Simulation summary

When magnesium orthogermanate (Mg₂GeO₄) (P3̄m1, No. 164) is calculated with DFT-HSE06, the ΔE_f is -2.35 eV/atom.
We ran vdW-DF3-opt1 on the (100) surface of Ta2AuAl (I4/mmm) (5.8 Å film) and found that its calculated band gap is 0.00 eV.